Simulation summary

Calculations on monoclinic Y₂PdGe in P2₁/m, no. 11 with PET-MAD-S 1.6 (machine-learned potential) yield a ΔEf of -1.00 eV/atom.
With DFT-r2SCAN, we obtain for Mg2Hg4S2Te3Se in P1 a bulk elastic modulus of 45 GPa.